Simulation summary

Calculations on a (10-17) slab of rhombohedral indium bismuth telluride (In2BiTe) (R-3m) with RPBE (remark: relaxed again to a volume 9% larger than its try's) yield a CO adsorption energy (RPBE) of -0.01 eV, a COOH adsorption energy (RPBE) of 0.15 eV and a RPBE adsorption energy difference (CO minus COOH) of -0.16 eV.